First-principles data

1. t-ZrO2 (112) slab in vacuum (P42/nmc, 6 cation layers), indices based on a 3.6 × 3.6 × 5.2 Å unit cell, bare surfaces, symmetry preserved: r2SCAN+rVV10 (remark: not checked against measurements; keeps its phase only while its symmetry is held; the k-mesh can miss a band edge) bulk-referenced electron affinity (average of the two surfaces) 1.72 eV
2. freestanding (110)-oriented monoclinic Hf0.5Zr0.5O2 (P21/c) thin film with a thickness of 8 cation layers, ordering: alternating Hf/Zr planes, surface substitution: O → NH, 1 per face per cell, cell area: 38 Å²: r2SCAN+rVV10 (remark: not checked against measurements; sensitive to the arrangement of H; the k-mesh can miss a band edge) electron affinity (E_vac − bulk EC), higher-E_vac face 1.56 eV, E_vac − E_CBM(bulk) at the face with the lower vacuum level 1.51 eV